First-principles data

2H-MoSe₂ (wavelength: 1550) was studied in HSE06, where its index of refraction at λ = 1550 nm (HSE06) equals 3.54 and its HSE06 birefringence at 1550 nm equals 0.825.